When SrRuO3 (space group I4/mcm) (+2.4% uniaxial strain along [100], other dimensions held) is calculated with AM05, the D(E) averaged from about 0.2 eV below to about 0.2 eV above E$_{F}$ is 0.602 states/eV per atom, the spin polarization near E$_{F}$ is -17.67 % and the maximum local spin moment is 1.073 μ_B. In the lab, unstrained SrRuO3 (perovskite, Pnma) shows an ordered moment of 1.4 μB (for Ru, neutron diffraction).
When 1T-platinum diselenide is calculated with LDA (remark: doubtful), the D(E) averaged from about 0.2 eV below to about 0.2 eV above E$_{F}$ is 0.246 states/eV per atom and the Fermi-surface average of v$_{F}$ is 4.507 10⁵ m/s.
When monoclinic Fe$_{2}$Pt$_{2}$PdNi (space group Cm) is calculated with PBE, the D(E) averaged from about 0.2 eV below to about 0.2 eV above E$_{F}$ is 0.876 states/eV per atom, the spin polarization near E$_{F}$ is -52.36 % and the maximum local spin moment is 2.995 μ_B.
When a freestanding sheet of HfTiSe$_{3}$Te is calculated with PBE (remark: doubtful), the D(E) averaged from about 0.2 eV below to about 0.2 eV above E$_{F}$ is 0.259 states/eV per atom.
When trigonal SnReS$_{3}$Se (space group P3m1) ([0001] axis strained uniaxially by +1.2%) is calculated with LDA, the D(E) averaged from about 0.2 eV below to about 0.2 eV above E$_{F}$ is 0.516 states/eV per atom.
We ran revPBE on AgPdAl2 (space group Fm-3m) and found that its D(E) averaged from about 0.2 eV below to about 0.2 eV above E$_{F}$ is 0.211 states/eV per atom and its Fermi-surface average of v$_{F}$ is 12.59 10⁵ m/s.
When AuC6 (space group P6/mmm) (at 9 GPa) is calculated with GFN1-xTB (tight binding) (remark: doubtful: it relaxed to a cell whose proportions differ from the given one's by over 8%), the D(E) averaged from about 0.2 eV below to about 0.2 eV above E$_{F}$ is 0.291 states/eV per atom.
We ran LDA on S2Se2VW (space group P3m1) (at 1.5 gigapascals) and found that its D(E) averaged from about 0.2 eV below to about 0.2 eV above E$_{F}$ is 0.370 states/eV per atom, its spin polarization near E$_{F}$ is -27.44 % and its maximum local spin moment is 0.632 μ_B.
When rhombohedral In$_{4}$P$_{2}$NSb (space group R3m) is calculated with PBEsol, the D(E) averaged from about 0.2 eV below to about 0.2 eV above E$_{F}$ is 0.117 states/eV per atom.
We ran MS2 on hexagonal VS (vanadium monosulfide) (space group P$\bar{6}$m2) and found that its D(E) averaged from about 0.2 eV below to about 0.2 eV above E$_{F}$ is 0.760 states/eV per atom and its Fermi-surface average of v$_{F}$ is 3.499 10⁵ m/s.
When trigonal In$_{2}$Al$_{2}$N$_{3}$Sb (space group P3m1) (at 1 GPa) is calculated with r2SCAN+D4, the D(E) averaged from about 0.2 eV below to about 0.2 eV above E$_{F}$ is 0.124 states/eV per atom.
We ran PBEsol on L10 NiPt and found that its D(E) averaged from about 0.2 eV below to about 0.2 eV above E$_{F}$ is 1.531 states/eV per atom, its Fermi-surface average of v$_{F}$ is 3.215 10⁵ m/s, its spin polarization near E$_{F}$ is -40.91 %, its isotropic shear modulus μ (Hill approximation) is 103.4 GPa, its Hill-averaged Young's modulus is 272.5 GPa and its elastic modulus C$_{11}$ is 414.1 GPa.
We ran RPBE on rhombohedral VTiCN (space group R3m) and found that its D(E) averaged from about 0.2 eV below to about 0.2 eV above E$_{F}$ is 0.411 states/eV per atom and its Fermi-surface average of v$_{F}$ is 4.380 10⁵ m/s.
We ran PBE on orthorhombic Fe$_{3}$Co (space group Cmmm) and found that its D(E) averaged from about 0.2 eV below to about 0.2 eV above E$_{F}$ is 1.006 states/eV per atom, its Fermi-surface average of v$_{F}$ is 3.109 10⁵ m/s, its spin polarization near E$_{F}$ is 1.16 % and its maximum local spin moment is 2.343 μ_B.
We ran LDA on ScVH2 (space group Pmmm) and found that its D(E) averaged from about 0.2 eV below to about 0.2 eV above E$_{F}$ is 0.612 states/eV per atom.
We ran PBEsol on monoclinic ordered Si$_{0.5}$Ge$_{0.125}$Sn$_{0.375}$ (space group Cm) and found that its D(E) averaged from about 0.2 eV below to about 0.2 eV above E$_{F}$ is 0.159 states/eV per atom.
When ZrSe2 (space group P63/mmc) is calculated with PBE+D3(BJ) (remark: doubtful), the D(E) averaged from about 0.2 eV below to about 0.2 eV above E$_{F}$ is 0.223 states/eV per atom.
We ran r2SCAN on tetragonal VMnAs (space group P4/nmm) (remark: doubtful: it relaxed to a cell whose proportions differ from the given one's by over 8%) and found that its D(E) averaged from about 0.2 eV below to about 0.2 eV above E$_{F}$ is 0.830 states/eV per atom.
We ran RPBE on hcp Cd (space group P63/mmc) (at 8 GPa) and found that its D(E) averaged from about 0.2 eV below to about 0.2 eV above E$_{F}$ is 0.232 states/eV per atom, its Fermi-surface average of v$_{F}$ is 13.23 10⁵ m/s, its intraband plasma frequency ω$_{p}$ (isotropic average) is 7.978 eV, its bare in-plane plasma frequency ω$_{p}$,ab is 7.463 eV, its Drude plasma frequency for light polarized along c is 8.919 eV and its (ρλ)_avg over directions is 11.84 10⁻¹⁶ Ω m².
We ran TPSS on Ti2SiGe (space group Pmmm) and found that its D(E) averaged from about 0.2 eV below to about 0.2 eV above E$_{F}$ is 0.589 states/eV per atom and its Fermi-surface average of v$_{F}$ is 3.752 10⁵ m/s.
We ran r2SCAN+D3(BJ) on hexagonal Mg$_{3}$Au (space group P6$_{3}$/mmc) (-0.8% equibiaxial strain in (0001)) and found that its D(E) averaged from about 0.2 eV below to about 0.2 eV above E$_{F}$ is 0.285 states/eV per atom.
We ran PBEsol on cubic TaRu$_{2}$ (space group Fd$\bar{3}$m) (at the lattice parameters of TaFe$_{2}$) and found that its D(E) averaged from about 0.2 eV below to about 0.2 eV above E$_{F}$ is 0.909 states/eV per atom.
We ran PW91 on tetragonal Hf$_{2}$Ru$_{2}$VN$_{5}$ (space group I4/mmm) (remark: doubtful: the cells may be in different spin or electronic states, so their differences needn't come from the stated change) and found that its D(E) averaged from about 0.2 eV below to about 0.2 eV above E$_{F}$ is 0.565 states/eV per atom.
When rhombohedral MoNb$_{4}$C$_{2}$N$_{3}$ (space group R$\bar{3}$m) (at 5 GPa) is calculated with r2SCAN (remark: doubtful: the k-mesh, or the interpolation on it, may be too coarse), the D(E) averaged from about 0.2 eV below to about 0.2 eV above E$_{F}$ is 0.476 states/eV per atom.
When a freestanding sheet of MnMgSSe (at the lattice parameters of MnFeSSe) is calculated with LDA, the D(E) averaged from about 0.2 eV below to about 0.2 eV above E$_{F}$ is 0.495 states/eV per atom, the spin polarization near E$_{F}$ is -27.48 % and the maximum local spin moment is 4.157 μ_B.
When tetragonal CuGaO$_{2}$ (copper gallium oxide) (space group I4mm) is calculated with optB88-vdW, the D(E) averaged from about 0.2 eV below to about 0.2 eV above E$_{F}$ is 0.495 states/eV per atom and the Fermi-surface average of v$_{F}$ is 3.514 10⁵ m/s.
When Nb$_{2}$CIn MAX phase (space group P6$_{3}$/mmc) is calculated with r2SCAN, the D(E) averaged from about 0.2 eV below to about 0.2 eV above E$_{F}$ is 0.434 states/eV per atom.
We ran PBEsol on tetragonal Ba$_{3}$CaP$_{2}$O (space group P4/mmm) and found that its D(E) averaged from about 0.2 eV below to about 0.2 eV above E$_{F}$ is 0.211 states/eV per atom.
We ran r2SCAN on orthorhombic Hf$_{2}$VCN$_{2}$ (space group Imm2) (-3% equibiaxial strain in (010)) (remark: not the ground state; doubtful) and found that its D(E) averaged from about 0.2 eV below to about 0.2 eV above E$_{F}$ is 0.467 states/eV per atom, its E$_{strained}$ − E$_{unstrained}$ is 41.16 meV atom⁻¹ and its avg. in-plane stress (+ = tension) is -21.77 GPa.
When cubic CoNiAl$_{2}$ (space group Fm$\bar{3}$m) is calculated with optB88-vdW, the D(E) averaged from about 0.2 eV below to about 0.2 eV above E$_{F}$ is 0.646 states/eV per atom, the Fermi-surface average of v$_{F}$ is 4.033 10⁵ m/s, the spin polarization near E$_{F}$ is -19.07 %, the isotropic shear modulus μ (Hill approximation) is 59.28 GPa, the Hill-averaged Young's modulus is 158.7 GPa and the elastic modulus C$_{11}$ is 189.5 GPa.
We ran LDA on rutile niobium dioxide (space group P4$_{2}$/mnm) and found that its D(E) averaged from about 0.2 eV below to about 0.2 eV above E$_{F}$ is 0.519 states/eV per atom.
When trigonal Rh$_{3}$Si$_{2}$ (space group P$\bar{3}$m1) (-1% equibiaxial strain in (0001)) is calculated with WC, the D(E) averaged from about 0.2 eV below to about 0.2 eV above E$_{F}$ is 0.245 states/eV per atom.